First-principles data

## Cd2Sn2As2BiSb (space group C2), +2.4% uniaxial strain along [100]
SevenNet-l3i5+D3(BJ) (machine-learned potential) results
frequency of the lowest Γ-point optical mode (negative values denote imaginary frequencies): 30.98 cm⁻¹

## Pt₃C (space group R3̄c, No. 167)
DFT-PBEsol results
atomic volume: 13.2 Å³/atom

## BeZnTe2 (space group P-4m2)
hybrid DFT (HSE06) results
calculated bandgap: 2.55 eV

## B2 AuZn (space group Pm-3m)
DFT (LDA) results
calculated bandgap: 0.00 eV
measured: band gap = 0 eV (CsCl type, a metal, no gap)

## Sr₃Ca₃GeO₈ (space group C2/m, No. 12), under biaxial strain of -1.5% in the (001) plane
DFT-PBEsol results
static k value: 17.6

## Hf6Nb2VIn3 (space group Cmmm)
PBEsol+DMFT results
max. long-lived d moment (PM state): 1.281 μ_B
largest unscreened (instantaneous) d-shell local moment: 2.195 μ_B
quasiparticle mass renormalization: 1.513

## Ag₃In₂Ge (space group P6/mmm, No. 191)
MACE-MPA-0 (machine-learned potential) results
remark: without LO-TO splitting
highest-frequency Γ mode without LO–TO splitting: 183 cm⁻¹

## BaIrSiO₆ (space group P312, No. 149)
PBEsol+SOC results
total magnetic moment per atom: 0.04 μB/atom

## ordered HfZn₀.₅Cd₀.₅ (space group P4/mmm, No. 123)
DFT (r2SCAN) results
300 K lattice-scattering resistivity in the basal plane: 24.36 μΩ cm
phonon-limited resistivity along the c axis at 300 K: 35.66 μΩ cm
λe-ph: 0.479
electronic mean free path at T = 300 K: 5.120 nm

## ordered HfS₀.₆SeTe₀.₄ (space group P3m1, No. 156), under biaxial strain of +1.5% in the (0001) plane
DFT (LDA) results
electronic density of states near the Fermi level (within about 0.4 eV): 0.213 states/eV per atom

## Ba2MgAl2As4 (space group C2/m)
DFT (r2SCAN) results
remark: without LO-TO splitting
highest-frequency Γ mode without LO–TO splitting: 388 cm⁻¹

## Ca₃Sn₂PbTe₆ (space group C2/m, No. 12), under biaxial strain of +0.5% in the (001) plane
DFT-PBEsol results
remark: without LO-TO splitting
highest-frequency Γ mode without LO–TO splitting: 163 cm⁻¹

## Lu2AlInO6 (space group P21/c)
DFT (r2SCAN) results
calculated Eg (direct): 4.659 eV

## CaMgSe₂ (space group R3m, No. 160)
AM05 results
atomic volume: 23.3 Å³/atom

## WMnNiAl (space group F4̄3m, No. 216)
r2SCAN+SOC results
atomic volume: 12.6 Å³/atom

## L12 Ag₃Mg (space group Pm3̄m, No. 221)
DFT-PBEsol results
enthalpy of formation: -0.17 eV per atom